Pd3P2S8 [No. 164], 2D form, 1L | PBE+D3(BJ) | cleavage energy 0.4 J/m²
BiTeCl [No. 186] | r2SCAN+D3(BJ) | hole mass (harmonic mean over directions) 0.736 m_e
Ga2Al2P3Cl3, (100) film, about 10 Å thick (on the ordered crystal's own axes), with Sb for the outermost P | PBEsol | ionization potential 5.1 eV
LaYO3 [No. 164], (11-20) face, 7.5 Å slab | HSE06@PBE | theoretical band gap 4.1 eV
Co3Ag [No. 221] | MACE-MPA-0 (machine-learned potential) | elastic Debye temperature 400.4 K
W5Mo2 [Fmmm], (100) surface, 7.9 Å film | r2SCAN | surface energy 4.1 J/m²
KCu4As2 [No. 166] | LDA | density of states within about 0.4 eV of the Fermi level 0.258 states/eV per atom
Ru [No. 225], (111) face, 4.4 Å slab | PBE | density of states within about 0.2 eV of the Fermi level 1.390 states/eV per atom
In2GaAs3 [No. 119], (100) face, 8.4 Å slab | HSE03 | theoretical smallest direct gap 1.385 eV
ordered Hf0.5Zr0.5Se1.5Te0.5 [No. 6], 2D form, 1L | r2SCAN+rVV10 | ionization potential 5.1 eV
WSeS [No. 12], 2D form, 3 layers thick | HSE06@PBE | electron affinity 3.6 eV
scheelite-type NaReO4, nitrogen on the oxygen site (N_O), 6.25% N substitution | r2SCAN | theoretical widest gap near the Fermi level 1.979 eV | theoretical gap between filled and empty levels 0.891 eV